{"compound": "Ba₃CrN₃", "space_group": "P6₃/m, hexagonal", "system": "B atom occupying a N lattice site (B_N), substitution level 1/12", "method": "WC", "remark": "doubtful: it includes the strain energy of another functional's geometry", "energy of substitution [eV]": 4.13}
{"compound": "gamma-Nb4N3", "space_group": "I4/mmm", "system": "Au substituting for Nb (5-fold site), 1 in 20", "method": "DFT-HSE06", "energy of substitution [eV]": 3.98}